First-principles data

At the r2SCAN+rVV10 level, CsIBr2 [R-3m] shows a mass density of 4.54 g/cm³, a decomposition energy (negative if stable) of -45 meV atom⁻¹ and an atomisation energy per atom of 2.43 eV/atom. When CsIBr2 (Pnma) is measured, the density is 4.25 g/cm³ (298 K).